DFT results

* a-InGaZnO4, O atom (bonded to 2 In, 1 Ga and 1 Zn; 2.76 Å from the defect) at interstitial H (charge -1; as H on metal; nearest metals Ga at 1.6 Å, Zn at 1.7 Å, In at 2.9 Å, Zn at 3.0 Å and Zn at 3.5 Å): r2SCAN meta-GGA (remark: such values missed their lab check; a learned potential made the glass; usually not the lowest form at this charge; includes a lasting rearrangement of the glass; the sign means little, as η is near 1) ¹⁷O QCC (C_Q) 2.76 MHz, electric-field-gradient (EFG) asymmetry η 0.98
* a-Ga2O3, O atom (bonded to 3 Ga; to 4 Ga without the defect; 3.91 Å from the defect) at an O vacancy holding one H (charge -1; as H on metal; the missing O was bonded to 4 Ga; nearest metals Ga at 1.2 Å, Ga at 1.5 Å, Ga at 3.2 Å, Ga at 3.4 Å and Ga at 3.4 Å): HSE06 on r²SCAN geometries (remark: such values missed their lab check; a learned potential made the glass; metals trap two of the electrons, and in HSE06 such forms are almost never as stable as charge +1) ¹⁷O QCC (C_Q) 4.27 MHz
* non-crystalline In-Ga oxide of metal composition In:Ga = 1:2, O atom (bonded to 2 In and 2 Ga; 3.10 Å from the defect) at an O vacancy (charge +2; the missing O was bonded to 2 In and 1 Ga; nearest metals Ga at 2.1 Å, In at 2.4 Å, In at 2.7 Å, Ga at 3.0 Å and Ga at 3.4 Å): LAK on r²SCAN geometries (remark: such values missed their lab check; a learned potential made the glass) ¹⁷O QCC (C_Q) -2.09 MHz
* non-crystalline Ga-Zn oxide of metal composition Ga:Zn = 2:1, O atom (bonded to 3 Ga; 2.58 Å from the defect) at an O vacancy holding two H (charge +2; as one H on metal and a hydroxyl; the missing O was bonded to 3 Ga; nearest metals Ga at 1.6 Å, Ga at 2.0 Å, Ga at 2.7 Å, Ga at 3.4 Å and Ga at 3.4 Å): LAK on r²SCAN geometries (remark: such values missed their lab check; a learned potential made the glass; includes a lasting rearrangement of the glass) ¹⁷O QCC (C_Q) 5.33 MHz
* a-InGaZnO (In:Ga:Zn = 1:1:4), O atom (bonded to 1 In and 3 Zn; 2.70 Å from the defect) at interstitial H (charge -1; as H on metal; nearest metals Zn at 1.7 Å, Zn at 1.8 Å, Zn at 2.4 Å, Zn at 2.6 Å and Zn at 2.6 Å): LAK on r²SCAN geometries (remark: such values missed their lab check; a learned potential made the glass; usually not the lowest form at this charge) ¹⁷O QCC (C_Q) 3.17 MHz
* non-crystalline In-Zn oxide of metal composition In:Zn = 5:1, O atom (bonded to 4 In; 3.11 Å from the defect) at an O vacancy (charge +2; the missing O was bonded to 3 In and 1 Zn; nearest metals Zn at 2.5 Å, In at 2.6 Å, In at 2.7 Å, In at 2.7 Å and In at 3.0 Å): r2SCAN meta-GGA (remark: such values missed their lab check; a learned potential made the glass) ¹⁷O QCC (C_Q) 1.34 MHz, electric-field-gradient (EFG) asymmetry η 0.80
* a-InGaZnO (In:Ga:Zn = 4:1:1), O atom (bonded to 4 In; 2.38 Å from the defect) at an O vacancy (charge +2; the missing O was bonded to 4 In; nearest metals In at 2.2 Å, In at 2.2 Å, In at 2.7 Å, In at 3.4 Å and In at 3.7 Å): HSE06 on r²SCAN geometries (remark: such values missed their lab check; a learned potential made the glass; includes a lasting rearrangement of the glass) ¹⁷O QCC (C_Q) -3.18 MHz
* a-InGaZnO (In:Ga:Zn = 1:3:2), O atom (bonded to 2 Ga and 1 Zn at 1.83 to 2.00 Å), defect-free, quenched sample 1: r2SCAN meta-GGA (remark: such values missed their lab check; a learned potential made the glass) ¹⁷O QCC (C_Q) -6.31 MHz, electric-field-gradient (EFG) asymmetry η 0.78
* amorphous In-Ga-Zn oxide (In:Ga:Zn = 5:1:6), O atom (bonded to 3 In and 1 Zn at 2.00 to 2.24 Å), defect-free, quenched sample 1: r²SCAN with semicore states (remark: such values missed their lab check; a learned potential made the glass) ¹⁷O QCC (C_Q) -2.08 MHz
* amorphous In-Ga-Zn oxide (In:Ga:Zn = 2:2:1), O atom (bonded to 1 In and 2 Ga at 1.83 to 2.33 Å), defect-free, quenched sample 2: r²SCAN with semicore states (remark: such values missed their lab check; a learned potential made the glass) ¹⁷O QCC (C_Q) -4.75 MHz
* a-InGaZnO (In:Ga:Zn = 2:1:1), O atom (bonded to 3 In and 1 Zn; 2.79 Å from the defect) at interstitial H (charge +1; as a hydroxyl; nearest metals Zn at 2.4 Å, In at 2.6 Å, Zn at 2.6 Å, Ga at 2.7 Å and In at 2.8 Å): HSE06 on r²SCAN geometries (remark: such values missed their lab check; a learned potential made the glass; includes a lasting rearrangement of the glass) ¹⁷O QCC (C_Q) 1.55 MHz
* non-crystalline In-Zn oxide of metal composition In:Zn = 2:1, O atom (bonded to 4 In at 2.18 to 2.30 Å), defect-free, quenched sample 1: r2SCAN meta-GGA (remark: such values missed their lab check; a learned potential made the glass) ¹⁷O QCC (C_Q) -1.83 MHz, electric-field-gradient (EFG) asymmetry η 0.06
* non-crystalline In-Zn oxide of metal composition In:Zn = 1:5, O atom (bonded to 1 In and 3 Zn; 3.65 Å from the defect) at interstitial H (charge +1; as a hydroxyl; nearest metals Zn at 2.4 Å, Zn at 2.5 Å, Zn at 2.5 Å, Zn at 2.6 Å and Zn at 2.7 Å): r2SCAN meta-GGA (remark: such values missed their lab check; a learned potential made the glass; includes a lasting rearrangement of the glass) ¹⁷O QCC (C_Q) -2.58 MHz, electric-field-gradient (EFG) asymmetry η 0.07
* a-InGaZnO (In:Ga:Zn = 2:3:1), O atom (bonded to 2 Ga and 1 Zn at 1.84 to 1.87 Å), defect-free, quenched sample 2: HSE06 on r²SCAN geometries (remark: such values missed their lab check; a learned potential made the glass) ¹⁷O QCC (C_Q) 5.78 MHz
* a-InGaZnO (In:Ga:Zn = 4:2:3), O atom (bonded to 3 In; 3.84 Å from the defect) at an O vacancy (charge 0; the missing O was bonded to 3 In; nearest metals In at 1.6 Å, In at 2.0 Å, In at 2.2 Å, Ga at 3.0 Å and Zn at 3.2 Å): LAK on r²SCAN geometries (remark: such values missed their lab check; a learned potential made the glass) ¹⁷O QCC (C_Q) 5.59 MHz
* non-crystalline In-Ga oxide of metal composition In:Ga = 2:1, O atom (bonded to 1 In and 2 Ga; 2.60 Å from the defect) at interstitial H (charge +1; as a hydroxyl; nearest metals Ga at 2.5 Å, Ga at 2.6 Å, In at 2.7 Å, In at 2.8 Å and In at 2.9 Å): LAK on r²SCAN geometries (remark: such values missed their lab check; a learned potential made the glass) ¹⁷O QCC (C_Q) 4.19 MHz
* non-crystalline In-Zn oxide of metal composition In:Zn = 1:2, O atom (bonded to 2 In and 1 Zn; 3.66 Å from the defect) at an O vacancy holding two H (charge 0; as two H on metals; the missing O was bonded to 4 In; nearest metals In at 2.3 Å, In at 2.6 Å, In at 2.6 Å, In at 2.8 Å and Zn at 3.0 Å): r2SCAN meta-GGA (remark: such values missed their lab check; a learned potential made the glass) ¹⁷O QCC (C_Q) 3.58 MHz, electric-field-gradient (EFG) asymmetry η 0.11
* non-crystalline In-Zn oxide of metal composition In:Zn = 1:1, O atom (bonded to 3 In and 1 Zn; 3.72 Å from the defect) at interstitial H (charge +1; as a hydroxyl; nearest metals Zn at 2.5 Å, In at 2.6 Å, In at 2.6 Å, Zn at 2.6 Å and Zn at 2.9 Å): HSE06 on r²SCAN geometries (remark: such values missed their lab check; a learned potential made the glass; includes a lasting rearrangement of the glass) ¹⁷O QCC (C_Q) 2.28 MHz
* a-InGaZnO (In:Ga:Zn = 1:3:6), O atom (bonded to 4 Zn; 2.86 Å from the defect) at an O vacancy holding one H (charge +1; as H on metal; the missing O was bonded to 2 Ga and 2 Zn; nearest metals Ga at 1.8 Å, Ga at 2.3 Å, Zn at 2.3 Å, Zn at 2.5 Å and Zn at 3.2 Å): HSE06 on r²SCAN geometries (remark: such values missed their lab check; a learned potential made the glass) ¹⁷O QCC (C_Q) 2.85 MHz